Q: What does r²SCAN+rVV10 with HSE06 band edges give for the Ga<sub>2</sub>AsP (100) (P-4m2) [zincblende (110)]/Pb<sub>2</sub>ZrTiO<sub>6</sub> (110) (I4mm) [perovskite (100)] heterojunction (remark: this method missed its lab check)?
A: The conduction offset (film less substrate) is 0.50 eV.

Task: estimate the r²SCAN+rVV10 result for Au-197 Moessbauer spectrometry of Bi<sub>2</sub>Au<sub>2</sub>K<sub>3</sub>Rb (space group Pm).
Answer: quadrupole splitting (Au) -4.58 mm/s, field gradient Vzz (Au) -43.2 ×10²¹ V/m² and field gradient's asymmetry (Au) 0.01

Q: What does r²SCAN+rVV10 give for Bi<sub>4</sub>IrBr<sub>2</sub> (space group C2/m)?
A: The field gradient Vzz (Ir) is 6.11 ×10²¹ V/m², the field gradient's asymmetry (Ir) is 0.56, the quadrupole coupling size (Ir) is 121 MHz and the highest NQR line (Ir) is 63.4 MHz.

Q: What does HSE06 hybrid DFT give for CdLi<sub>6</sub>F<sub>12</sub> (space group R-3)?
A: The calculated band gap is 0.32 eV.